First-principles data

isolated neutral Tl–Pb diatomic system, lowest state found, referenced to the free atoms by scalar-relativistic LDA (remark: not checked against measurements; lacks spin-orbit coupling, which matters here) → V(r = 1.2 Å) 175.6 eV, V(r = 1.3 Å) 114.1 eV, V(r = 1.4 Å) 73.66 eV, V(r = 1.5 Å) 47.46 eV, V(r = 1.6 Å) 30.36 eV, V(r = 1.8 Å) 11.77 eV
isolated neutral Cr–Nb diatomic system, lowest state found, referenced to the free atoms by scalar-relativistic MP2 (remark: not checked against measurements) → V(r = 0.8 Å) 290.6 eV, V(r = 0.9 Å) 163.1 eV, V(r = 1 Å) 92.03 eV, V(r = 1.1 Å) 50.46 eV
an isolated pair of neutral Be and Al atoms, lowest electronic state found, relative to the separate atoms by scalar-relativistic PBE0 (remark: not checked against measurements) → V(r = 0.05 Å) 10732.4 eV, V(r = 0.07 Å) 6874.7 eV, V(r = 0.1 Å) 4113.7 eV, V(r = 0.125 Å) 2896.1 eV, V(r = 0.15 Å) 2134.1 eV, V(r = 0.2 Å) 1283.2 eV
an isolated pair of neutral Li and Ta atoms, lowest electronic state found, relative to the separate atoms by scalar-relativistic r2SCAN (remark: not checked against measurements; lacks spin-orbit coupling, which matters here) → V(r = 0.7 Å) 121.6 eV, V(r = 0.8 Å) 75.47 eV, V(r = 0.9 Å) 47.47 eV, V(r = 1 Å) 30.03 eV, V(r = 1.1 Å) 19.16 eV, V(r = 1.2 Å) 12.44 eV